YbTe in Fm-3m
functional: r²SCAN+rVV10
reflectance (450 nm): 23 %
reflectance (550 nm): 20 %
reflectance (633 nm): 19 %
reflectance (650 nm): 19 %

Ba<sub>3</sub>Rh<sub>7</sub>B<sub>2</sub> in #166
functional: r2SCAN
reflectance (450 nm): 45 %
reflectance (550 nm): 51 %
reflectance (633 nm): 56 %
reflectance (650 nm): 56 %

Y<sub>6</sub>AsP<sub>3</sub>Se<sub>2</sub> in #12
functional: r2SCAN
reflectance (450 nm): 31 %
reflectance (550 nm): 25 %
reflectance (633 nm): 23 %
reflectance (650 nm): 22 %

ScRuGa in #189
functional: r2SCAN
reflectance (450 nm): 51 %
reflectance (550 nm): 50 %
reflectance (633 nm): 52 %
reflectance (650 nm): 51 %

Li<sub>3</sub>PmBi<sub>2</sub> in #164
functional: r2SCAN
reflectance (450 nm): 44 %
reflectance (550 nm): 39 %
reflectance (633 nm): 44 %
reflectance (650 nm): 45 %

ZrTiSi4 in Amm2
functional: r2SCAN
reflectance (450 nm): 51 %
reflectance (550 nm): 52 %
reflectance (633 nm): 52 %
reflectance (650 nm): 52 %

Hf<sub>3</sub>RhPd<sub>2</sub>Al<sub>3</sub> in #189
functional: r2SCAN
reflectance (450 nm): 53 %
reflectance (550 nm): 56 %
reflectance (633 nm): 58 %
reflectance (650 nm): 57 %

PtAg in #187
functional: r2SCAN
reflectance (450 nm): 50 %
reflectance (550 nm): 57 %
reflectance (633 nm): 63 %
reflectance (650 nm): 65 %

La<sub>4</sub>PdTe<sub>3</sub> in #65
functional: r²SCAN+rVV10
reflectance (450 nm): 25 %
reflectance (550 nm): 27 %
reflectance (633 nm): 20 %
reflectance (650 nm): 19 %

CaCu<sub>6</sub>Ge<sub>2</sub> in #123
functional: r2SCAN
reflectance (450 nm): 56 %
reflectance (550 nm): 58 %
reflectance (633 nm): 61 %
reflectance (650 nm): 61 %

Ta<sub>6</sub>NiRh<sub>5</sub> in #71
functional: r2SCAN
reflectance (450 nm): 56 %
reflectance (550 nm): 60 %
reflectance (633 nm): 56 %
reflectance (650 nm): 56 %

LaMnAgGe<sub>2</sub> in #119
functional: r2SCAN
reflectance (450 nm): 49 %
reflectance (550 nm): 48 %
reflectance (633 nm): 46 %
reflectance (650 nm): 46 %

La2Pt4CuGe3 in P-4m2
functional: r2SCAN
reflectance (450 nm): 46 %
reflectance (550 nm): 46 %
reflectance (633 nm): 48 %
reflectance (650 nm): 47 %

LaMg5Zn2 in Immm
functional: r2SCAN
reflectance (450 nm): 63 %
reflectance (550 nm): 69 %
reflectance (633 nm): 70 %
reflectance (650 nm): 70 %

Y<sub>4</sub>Ag<sub>2</sub>AuGa in #166
functional: r2SCAN
reflectance (450 nm): 41 %
reflectance (550 nm): 43 %
reflectance (633 nm): 44 %
reflectance (650 nm): 45 %

Sc<sub>3</sub>RhPt<sub>2</sub>Ga<sub>3</sub> in #189
functional: r2SCAN
reflectance (450 nm): 45 %
reflectance (550 nm): 50 %
reflectance (633 nm): 48 %
reflectance (650 nm): 48 %

RhPtZn<sub>4</sub>Si<sub>2</sub> in #187
functional: r2SCAN
reflectance (450 nm): 52 %
reflectance (550 nm): 46 %
reflectance (633 nm): 44 %
reflectance (650 nm): 44 %

SrCaAgSn in #216
functional: r2SCAN
reflectance (450 nm): 55 %
reflectance (550 nm): 44 %
reflectance (633 nm): 54 %
reflectance (650 nm): 54 %

Zn<sub>4</sub>Al in #87
functional: r2SCAN
reflectance (450 nm): 75 %
reflectance (550 nm): 78 %
reflectance (633 nm): 95 %
reflectance (650 nm): 96 %

YNiO3 in R-3c
functional: r²SCAN+U
reflectance (450 nm): 12 %
reflectance (550 nm): 19 %
reflectance (633 nm): 18 %
reflectance (650 nm): 18 %

Ac2Al3Si in Pmm2
functional: r2SCAN
reflectance (450 nm): 48 %
reflectance (550 nm): 47 %
reflectance (633 nm): 52 %
reflectance (650 nm): 52 %

Nb<sub>6</sub>Zn<sub>6</sub>N in #227
functional: r2SCAN
reflectance (450 nm): 54 %
reflectance (550 nm): 55 %
reflectance (633 nm): 57 %
reflectance (650 nm): 58 %

CaAu<sub>2</sub>Si in #63
functional: r2SCAN
reflectance (450 nm): 54 %
reflectance (550 nm): 48 %
reflectance (633 nm): 49 %
reflectance (650 nm): 52 %

MgCo<sub>4</sub>Zn<sub>8</sub> in #139
functional: r2SCAN
reflectance (450 nm): 52 %
reflectance (550 nm): 52 %
reflectance (633 nm): 55 %
reflectance (650 nm): 56 %